Calculated properties

Compound; Symmetry; System; Method; Remark; Result; experiment
TiSnSSe3; -; sheet; DFT (LDA); -; mean density of states in a window of roughly ±0.4 eV centred on E_F 0.300 states/eV per atom; -
AlN2SiTi4; P-6m2; -; PET-MAD-S 1.6 (machine-learned potential); -; B_0 154 GPa; -
O2Ru; C2/m; (100) slab, film 13.8 angstroms in thickness; r2SCAN+rVV10; -; work function φ 5.81 eV; O2Ru (P42/mnm): work function = 5 eV
Hf2Te; -; (100) thin film, thickness ~8 Å, Ti replacing the outermost Hf atoms; DFT (r2SCAN); doubtful; work function φ 3.74 eV; -
AsB3PSb; Cm; (010) slab, film 3.4 angstroms in thickness; PBEsol+D3(BJ); -; CBM depth below vacuum 4.03 eV; -
Ag3Al4AuSr2; C222; point defect In_Al (site 2 of 3), 1 of 12 replaced; SevenNet-0 (machine-learned potential); -; substitutional energy -0.11 eV; -
CdLaPd; P-62m; -; DFT (PBEsol); -; mean density of states in a window of roughly ±0.2 eV centred on E_F 0.676 states/eV per atom; -
Fe2Si; P-3m1; (11-20) slab, film 3.9 angstroms in thickness; DFT (PBEsol); -; net spin moment 1.26 μB per atom; -
Co3Mn4Ni; P4/mmm; (110) slab, film 10.0 angstroms in thickness; DFT (PBEsol); -; E_surf 2.62 J/m²; -
Al3CoTi4; Cm; (010) slab, film 4.5 angstroms in thickness; DFT (PBEsol); -; E_surf 1.94 J/m²; -
N4NbTi3; Pm-3m; point defect Zr_Ti, 1 of 12 replaced; DFT (r2SCAN); -; "a-axis length 4.310 Å; doped-site bond distance d_avg, averaged over the 6 nearest neighbours 2.211 Å; change in cell volume per atom 1.770 %"; -
AuSiY; P-62m; (10-10) slab, film 18.0 angstroms in thickness; DFT (PBEsol); -; theoretical E_gap 0.00 eV; -
β-HgS; F-43m; substitutional vanadium impurity at the Hg site, 1 of 27 replaced; MACE-MPA-0 (machine-learned potential); -; substitutional energy -1.13 eV; -
Ag3Al4Sr2Zn; P-4m2; -; DFT (r2SCAN); -; ΔH_f -0.26 eV/atom; -
AlGeP; P3m1; (11-20) slab, film 3.9 angstroms in thickness; DFT (r2SCAN); -; CBM depth below vacuum 4.16 eV; -
SnH2F2; P21; -; r2SCAN-L; -; hole conductivity effective mass (directional harmonic mean) 1.456 mₑ; -